Simulation summary

1. Pb2HfSe4 (I4/mmm): r²SCAN formation energy -0.81 eV/atom